First-principles data

[DFT-PBE] ordered Rb3Ga0.5Al0.5O3 [Cm], -3.6% biaxial strain parallel to (001): average electron effective mass = 0.38 mₑ
[DFT-PBE] MgNi [Pm-3m]: mean atomic volume = 14.2 Å³/atom
[revTPSS] LaYAl2O6 [I-42m]: average electron effective mass = 0.59 mₑ
[PBE0+D4+SOC] sulphur [P3_121]: computed lowest direct bandgap = 4.067 eV
[DFT-PBEsol] WGe [Pmma]: E_f = 0.34 eV per atom
[DFT (r2SCAN)] IrCo3Si4 [R3] (remark: doubtful: it includes the strain energy of another functional's geometry): E_f = -0.50 eV per atom
[PBE+D4] Al3P2As [I-4m2] (remark: without LO-TO splitting): highest Γ-point phonon frequency = 448 cm^-1
[PET-OMAD-S (machine-learned potential)] Y2Sc3AlN6 [Cm]: bulk modulus = 180 GPa
[DFT (LDA)] InGaNSb [Pmc2_1], uniaxially strained by -2% along [001]: mean atomic volume = 20.6 Å³/atom
[DFT-PBEsol] Pb2MgSe2Te [P-3m1], uniaxially strained by +2.4% along [0001] (remark: without LO-TO splitting): highest Γ-point phonon frequency = 213 cm^-1
[DFT-PBEsol] ordered In0.5Ga0.25Al0.25As [Cm]: mean atomic volume = 25.5 Å³/atom
[DFT-PBEsol] ordered Sn0.5Ge0.5N [Ima2], under biaxial strain of -2.25% in the (001) plane, other dimensions fixed: computed band-gap energy = 0.46 eV
[DFT (LDA)] Cd3S2Se [P-3m1]: E_f = -0.55 eV per atom
[DFT (r2SCAN)] Cu3Ni [I4/mmm], uniaxially strained by +1% along [100]: ⟨vF⟩ = 5.938 10⁵ m/s, strain energy per atom = 0.299 meV/atom, applied uniaxial stress (σ > 0 for tension) = 1.008 GPa
[DFT (r2SCAN)] gamma-vanadium dihydride [Fm-3m]: near-Fermi-level density of states (DOS, window half-width ≈ 0.2 eV) = 0.460 states/eV per atom, ⟨vF⟩ = 3.569 10⁵ m/s
[MS2] V6PN2 [P-31m], P-31m configuration, 67% heteroatomic pairs (remark: doubtful: it includes the strain energy of another functional's geometry): ΔE relative to the P312 configuration = -19.94 meV/atom